Simulation summary

crystal  space group  case  theory  result
W  Im-3m  He migration by the interstitial mechanism, at the highest saddle for diffusion in three dimensions, He next to 3 W  r2SCAN  energy ħω of the lower of the two He modes transverse to the diffusion path (frozen lattice) 76 meV; higher vibrational energy ħω of He perpendicular to the migration path (host atoms fixed) 88 meV
Cu  Fm-3m  interstitial He, most stable site, He next to 4 Cu  r2SCAN  He vibrational energy ħω (lowest of three modes, frozen host lattice) 58 meV; energy quantum of the second-highest of the three localised helium vibrations with the host held fixed 58 meV; highest vibrational mode energy ħω of He (host atoms fixed) 58 meV
ScAl₃  Pm3̄m  He at a vacancy trap on the Sc sublattice, He at a site neighboring 12 Al  r2SCAN  He vibrational energy ħω (lowest of three modes, frozen host lattice) 48 meV; energy quantum of the second-highest of the three localised helium vibrations with the host held fixed 48 meV; highest vibrational mode energy ħω of He (host atoms fixed) 48 meV